First-principles data

formula	system	theory	remark	quadrupole coupling C_Q of ¹⁷O [MHz]
amorphous InGaZnO4 of low density (4.75 g/cm³)	O atom (bonded to 1 In, 1 Ga and 1 Zn; 3.22 Å from the defect) at an O vacancy holding two H (charge 0; as two H on metals; the missing O was bonded to 2 In and 1 Ga; nearest metals Ga at 1.7 Å, In at 2.0 Å, In at 2.4 Å, Ga at 3.3 Å and Zn at 3.8 Å)	LAK on r2SCAN geometries	such values missed their lab check; a learned potential made the glass	4.35